Simulation summary

Within DFT-r2SCAN, Si$_{4}$GeC$_{3}$ (P-43m, #215) (uniaxially strained by -1% along [111]) is found to have a V/N of 13 Å³ per atom.
Within rev-vdW-DF2, ordered GeS$_{0.25}$Se$_{0.75}$ (Pm, #6) is found to have a V/N of 23 Å³ per atom.